First-principles data

formula, symmetry, case, theory, thermoelectric power (TEP) at 300 K with doping of 1e+18 per cubic centimetre [μV/K], thermoelectric power (TEP) at 300 K with doping of 1e+19 per cubic centimetre [μV/K], thermoelectric power (TEP) at 300 K with doping of 1e+20 per cubic centimetre [μV/K], thermoelectric power (TEP) at 300 K with doping of 1e+21 per cubic centimetre [μV/K]
BiTeO4, Cc, electrons, HSE06 with spin–orbit coupling, -517, -323, -164, -75